## oxygen at the coincidence-lattice interface between the (110) face of Mo and the (0001) face of Ti, most stable site, one solute atom per 1.05 nm², matched at 15:14 surface cells, rotated by 0.4°, Ti strained by 1.4% and -0.6%
DFT-r2SCAN results
remark: an idealized interface, with no sites tried inside the Ti; the partner has distorted; a lower, rearranged form isn't counted
shortest O-Ti distance from the solute: 1.98 Å
shortest O-Mo distance from the solute: 2.29 Å
Voronoi volume of the O solute: 9.4 Å³